Computed values

| Compound | Case | Method | Remark | Result |
|---|---|---|---|---|
| amorphous Ga-Zn-O with Ga:Zn = 1:1 | Zn atom (neighbours O at 1.97, 1.98 and 2.06 Å; H at 1.62 Å; nearest metal Ga at 3.02 Å; 1.62 Å from the defect) at interstitial H (charge -1; as H on metal; nearest metals Zn at 1.6 Å, Zn at 1.7 Å, Ga at 3.2 Å, Ga at 3.2 Å and Ga at 3.5 Å) | LAK ΔSCF on r²SCAN geometries | not checked against measurements; a learned potential made the glass; usually not the lowest form at this charge; includes a lasting rearrangement of the glass; without the cell's charged background, about 0.2 eV higher per unit of positive charge | core-level Zn 2p binding-energy shift (relative to its element's mean in the defect-free film) 0.09 eV |
| fluorine-terminated bixbyite-type In2O3(111) with a F surface density of 3.4 nm⁻² | reaction In* + 3 F* + 3 CH3COOH(g) → In vacancy + In(CH3COO)3(g) + 3 HF(g) at a top In atom (originally bonded to 3 O and 3 F), 1.78 nm² cell | rev-vdW-DF2//r²SCAN+rVV10 | r2SCAN+rVV10 missed its lab check on which materials etch | overall reaction energy per atom removed 4.19 eV |